First-principles data

| compound | symmetry | system | theory | energy relative to the unstrained cell [meV/atom] | shear stress [GPa] |
|---|---|---|---|---|---|
| monoclinic HfZrTi2Ni4Ge4 | Pm | shear strain of +1.12% between the [010] and [001] directions | PBEsol | 0.541 | 1.000 |